First-principles data

DD-PBE0 on HSE06 geometries run on c-diindium trioxide, (Sn(In) + Zn(In)) complex, charge +1, spin 1/2, on the In site with 6 O at a mean 2.19 Å and the In site with 6 O at a mean 2.19 Å, about C1 symmetry, nucleus: In with 6 O at 2.12 to 2.26 Å, 2.26 Å from the atom with the most spin (remark: a lower, rearranged state exists; the isotropic part lacks core polarization) finished: A_iso(¹¹⁵In) = -58.4 MHz, b(¹¹⁵In) (A∥ = a + 2b) = -2.25 MHz
hybrid DFT (HSE06) run on indium monophosphide (InP), In(P), charge +1, spin 3/2, about Td symmetry, nucleus: In with 3 P at 2.54 Å and 1 In at 2.84 Å, 2.84 Å from the atom with the most spin, mean of 4 alike (remark: the isotropic part lacks core polarization) finished: A_iso(¹¹⁵In) = 107 MHz, b(¹¹⁵In) (A∥ = a + 2b) = 34.6 MHz
DD-PBE0 on HSE06 geometries run on indium gallium zinc oxide (InGaZnO4) in P2/m, monoclinic, (W(In) + Zn(Ga)) complex, Ga and Zn ordered in rows, charge 0, spin 1, on the In site with 6 O at a mean 2.19 Å, about Cs symmetry, nucleus: In with 6 O at 2.14 to 2.21 Å, 3.32 Å from the atom with the most spin, mean of 2 alike (remark: sensitive to the k-mesh; the isotropic part lacks core polarization) finished: A_iso(¹¹⁵In) = 271 MHz, b(¹¹⁵In) (A∥ = a + 2b) = 3.00 MHz
r²SCAN on HSE06 geometries run on elemental silicon (Si), (In(Si) + Ni(i)) complex, charge 0, spin 1/2, about Cs symmetry, nucleus: In with 4 Si at 2.48 to 2.68 Å and 1 Ni at 2.53 Å, part of the defect, 2.53 Å from the atom with the most spin (remark: the isotropic part lacks core polarization; in a test radical the isotropic part was over 25% off the all-electron value) finished: A_iso(¹¹⁵In) = -26.7 MHz, b(¹¹⁵In) (A∥ = a + 2b) = 58.5 MHz